When the reaction CoCp2* + O* → Co(cyclo[CCHCHCHCH])(Cp)* + OH* on Co(0001) is calculated with rev-vdW-DF2 (remark: this method missed its lab check), the E_act vs. separately adsorbed reactants is 0.79 eV.
When Si migration by the vacancy mechanism in Ta (Im-3m) (path: the lowest for long-range travel, on Ta's site, paired with a vacancy of Ta) is calculated with DFT-r2SCAN (remark: a rival form or path lies close; the same calculation in PBEsol missed its lab check), the migration volume ΔV_m = ∂E_m/∂P is 0.4 Å3, the lowest slope of migration energy vs. tensile biaxial strain in the (110) plane among hop orientations is -46 meV/%, the strain derivative of the migration barrier for biaxial strain in the (110) plane (tensile positive), maximum over orientations is 42 meV/%, the min. dE_m/dε over orientations (uniaxial stress ∥ [100], tensile ε > 0) is -6 meV/% and the maximum strain derivative of the migration barrier over orientations, uniaxial stress along [100] (tensile strain positive) is 8 meV/%.
We ran ωB97M-V/C-PCM//B3LYP-D4 on the Ge–H oxidation reaction between the germanium model cluster GeH(GeH₃)F-H and H₂O₂ in water (stepwise oxidative pathway, 1 M etchant, 3 added explicit waters) (remark: this method missed its lab check; in ωB97M-V/SMD it lies below a neighboring minimum, so is no barrier from that side) and found that its G(TS1) − ΣG(isolated reactants) at 25 °C (Ge–O bond formation and 2 H transfers) is 73.2 kJ/mol.
We ran HSE06 on r2SCAN geometries on an In atom (with a share of the trapped electrons; neighbours O at 2.11, 2.20, 2.21 and 2.22 Å; nearest metal In at 3.11 Å; 1.69 Å from the defect) at an O vacancy (charge 0; the missing O was bonded to 3 In; nearest metals In at 1.7 Å, In at 2.0 Å, In at 2.6 Å, In at 3.8 Å and In at 3.8 Å) in amorphous In₂O₃ (remark: such values missed their lab check, which had only other elements; a learned potential made the glass; it may ionize in a larger cell; the sign means little, as η is near 1) and found that its indium-115 quadrupolar coupling C_Q is -156 MHz and its asymmetry η_Q of the quadrupole coupling tensor is 0.90.
We ran DFT-r2SCAN on an In atom (bonded to 6 O at 2.10 to 2.65 Å) in amorphous InGaZnO₄ with a low mass density of 4.75 g cm⁻³ (quenched structure 2, no defects) (remark: such values missed their lab check, which had only other elements; a learned potential made the glass) and found that its indium-115 quadrupolar coupling C_Q is 301 MHz and its asymmetry η_Q of the quadrupole coupling tensor is 0.46.
We ran r2SCAN+rVV10 on CH₄ on Si(111) terminated by one Cl atom per surface Si atom (coverage 0.87 × 10¹⁴ cm⁻², molecular state) and found that its slab deformation energy is 0.00 eV, its E(adsorbate in adsorbed geometry) − E(relaxed free adsorbate) is 0.00 eV, its interaction energy between the distorted adsorbate and distorted surface is -0.10 eV, its nonlocal vdW term of the adsorption energy is -0.07 eV, its ΔZPE_ads is 0.02 eV and its highest normal-mode wavenumber of the adsorbate in the harmonic approximation is 3147 cm-1.
We ran scalar-relativistic CCSD(T) on a pair of neutral Fe and Rb atoms in vacuum (lowest state found, impact parameter b = 0, vs. E_cm) (remark: not checked against measurements) and found that its minimum internuclear distance at a collision energy of 3000 eV is 0.3999 angstrom.
When bis(ethylbenzene)molybdenum adsorbed on a full inhibitor layer of ethanol (bound by EtOH → C2H5O* + ½ H2; 6.7 per nm²), less one molecule per cell, on TiN (100), bare (A = 1.78 nm², P = 10 Pa) is calculated with transition-state theory on rev-vdW-DF2//r2SCAN+rVV10 (remark: not checked against measurements; with estimated vibrations), the log10 of the equilibrium fractional coverage by the intact molecule at 250 °C, ignoring reactions is -8.3.
We ran DFT-r2SCAN on a Si vacancy near the heterointerface of Si₀.₅Ge₀.₅ coherently grown on Si(001) (Δz = 3.4 Å into Si from interface 1, site with coordination 4 (all Si)) (remark: one site in one model; the defect moves or rebonds away from this site; the same calculation in HSE06 missed its lab check) and found that its E_t − E_v (0/-1), Si₀.₅Ge₀.₅ is 0.02 eV and its E_t − E_v (-1/-2), Si₀.₅Ge₀.₅ is 0.16 eV.
We ran rev-vdW-DF2 on the surface reaction NH₃(ads) + O(ads) → NH₂(ads) + OH(ads) on Rh(211) (remark: this method missed its lab check; a lower minimum lies just before the saddle) and found that its E_act vs. separately adsorbed reactants is 0.75 eV.
We ran r2SCAN+rVV10 on antipolar Pbca-Hf₀.₅Zr₀.₅O₂ with 6.25% of the host cations replaced by lanthanum and 1.56% of the oxygen sites left vacant to compensate (Hf₁₅Zr₁₅La₂O₆₃ SQS supercell, one configuration, matched to the polar phase's (111) plane at -3% biaxial strain, own lowest-energy orientation) and found that its ECN of La is 6.4, its average bond distance of La to its bonded neighbors is 2.357 angstrom, its ECN of Hf is 6.7, its average bond distance of Hf to its bonded neighbors is 2.112 angstrom, its ECN of Zr is 6.6 and its average bond distance of Zr to its bonded neighbors is 2.123 angstrom.
We ran RPBE//rev-vdW-DF2 on H loss from adsorbed Mo(NH₂)Cl₅ to give Mo(NH)Cl₅* and H* on β-Mo₂N(001) with Mo/N termination (remark: this method puts whole depositions too far uphill) and found that its surface reaction energy ΔE, each adsorbate in its own cell is 0.32 eV.
When the bound vacancy–sulfur pair in cubic Ir (Fm3̄m, No. 225) (S coordinated by 8 Ir, vacancy formation energy included, S referenced to gas-phase S₂) is calculated with RPBE on rescaled r2SCAN geometries (remark: not checked against measurements), the solution energy without ZPE correction is 1.92 eV and the ZPE-corrected solution energy (ZPE from r2SCAN) is 1.94 eV.
When substitutional La on the Hf site in monoclinic ordered Hf₀.₅Zr₀.₅O₂ (Pc, No. 7) (polar orthorhombic phase, Hf and Zr in alternate (001) planes, charge 0, spin 1/2, about C1 symmetry, nucleus: O with 2 Hf at 2.05 to 2.13 Å and 1 Zr at 2.17 Å, 2.7 Å from the atom with the most spin) is calculated with DFT-HSE06 (remark: a lower, rearranged state exists; the defect's images may have set the spin's place), the ¹⁷O principal hyperfine coupling constant (smallest in magnitude) is 0.35 MHz, the ¹⁷O HFC principal value A_ii (second largest in magnitude) is 0.53 MHz, the ¹⁷O A-tensor eigenvalue of largest magnitude is -18.0 MHz and the core-polarization contribution to the ¹⁷O isotropic hyperfine coupling constant is 5.12 MHz.
We ran DFT-r2SCAN on a Ga atom (bonded to 4 O; 3.96 Å from the defect) at an O vacancy (charge 0; the missing O was bonded to 3 Ga; nearest metals Ga at 1.3 Å, Ga at 1.7 Å, Ga at 2.4 Å, Ga at 3.3 Å and Ga at 3.7 Å) in amorphous Ga₂O₃ (remark: such values missed their lab check; a learned potential made the glass) and found that its ⁷¹Ga QCC (C_Q) is 22.6 MHz and its asymmetry η_Q of the quadrupole coupling tensor is 0.75.
We ran binary-encounter-Bethe (BEB) theory on Hartree-Fock orbitals with an ωB97M-V threshold on gaseous SnMe3(CH2SiMe3) (name: trimethyl(trimethylsilylmethyl)tin) (remark: not checked against measurements) and found that its total electron-impact ionization cross section Q_ion(10 eV) is 0.165 Å², its total electron-impact ionization cross section Q_ion(12 eV) is 1.01 Å², its total electron-impact ionization cross section Q_ion(15 eV) is 3.34 Å², its total electron-impact ionization cross section Q_ion(20 eV) is 10.0 Å², its total electron-impact ionization cross section Q_ion(30 eV) is 19.1 Å² and its total electron-impact ionization cross section Q_ion(50 eV) is 26.2 Å².
When an ordered monolayer of the thiol C6H5F9S (R-SH → RS* + ½ H2, R = 1H,1H,2H,2H-perfluorohexyl) on bare W(110) is calculated with r2SCAN+rVV10 on rev-vdW-DF2 geometries (remark: not checked against measurements; a small difference, which magnifies errors), the incremental reaction energy per added molecule (2.36 → 2.83 nm⁻², negative if exothermic) is -2.7 eV and the incremental reaction energy per added molecule (2.83 → 3.54 nm⁻², negative if exothermic) is -2.9 eV.
When the etch step *Hf + *OH + HF(g) → *Hf-F + H2O(g) (HF turning OH into H2O) on surface-hydroxylated m-HfO₂(1̄11), θ(terminal OH) = 2.3 nm⁻², θ(bridging OH) = 2.3 nm⁻² (in-plane supercell area: 1.31 nm2) is calculated with r2SCAN+rVV10 (remark: the saddle covers only a later part of the step), the q_Bader(Hf, reacting atom) at the TS is 2.74 e, the q_Bader(O, reacting atom) at the TS is -1.24 e, the q_Bader(F, reacting atom) at the TS is -0.78 e and the q_Bader(H, reacting atom) at the TS is 0.63 e.
When gaseous OsO2Cl (name: chlorodioxoosmium) is calculated with ωB97M-V without VV10//ωB97X-D3(BJ), the molecular dipole moment is 0.97 D.
We ran DFT-r2SCAN on Nb/N co-substituted polar orthorhombic ZrO₂, Nb at 3.12% of the cation sublattice and N at 1.56% of the anion sublattice (zero stress, single Zr₃₁NbO₆₃N SQS, homogeneous polarization switching via Pbcm, O ions crossing the cation planes) (remark: the same calculation in r2SCAN+rVV10 missed its lab check; real films switch at far lower fields) and found that its intrinsic E_c from the steepest slope of the path (forward) is 14.6 MV/cm and its ideal coercive field from the steepest point of the switching energy profile, backward is 14.2 MV/cm.
We ran r2SCAN+rVV10//rev-vdW-DF2 on Ta(cyclo[CCHCHCHCH])(CO)₄* → Ta(CO)₄* + cyclo[CCHCHCHCH]* on Si-terminated TaSi₂(101̄2) (remark: this method puts whole depositions too far uphill; the surface itself rearranges) and found that its surface reaction energy ΔE, each adsorbate in its own cell is -0.30 eV.
We ran HISS on a-InGaZnO (In:Ga:Zn = 2:1:3) with one O atom replaced by N (in place of an O atom that was bonded to two Zn (1.98, 2.08 Å) and two In (2.17, 2.22 Å)) (remark: a learned potential made the glass; not checked against measurements, and a related check on crystals missed; a single hole may be bound too weakly; one site in one model) and found that its effective U parameter (correlation energy) is 0.51 eV.
We ran scalar-relativistic r2SCAN on a pair of neutral Ga and Ta atoms in vacuum (unrestricted formalism, lowest electronic state obtained) and found that its 2M_S at R = 0.8 Å is 2, its 2M_S at R = 0.9 Å is 2, its 2M_S at R = 1 Å is 2, its 2M_S at R = 1.1 Å is 2, its 2M_S at R = 1.2 Å is 2 and its 2M_S at R = 1.3 Å is 2.
We ran ωB97M-V//r2SCAN+rVV10 on the reaction O-H* + O-HfCl3* → (O)2HfCl2* + HCl (later ligand exchange; following O-H* + HfCl4 → O-HfCl3* + HCl; the grafted Hf is bonded to one O and two OH of the surface) on hydroxyl-covered (0001) face of hexagonal La₂O₃ with an areal density of 10.0 OH nm⁻² (1.20 nm² simulation cell) (remark: not checked against measurements) and found that its reaction energy to the separated products is 2.31 eV, its energy of reaction to the separated products, best of the sites examined is 1.84 eV, its ΔE_rxn (adsorbed products, before desorption) is 1.86 eV and its energy needed to release the adsorbed product into the gas phase is 0.44 eV.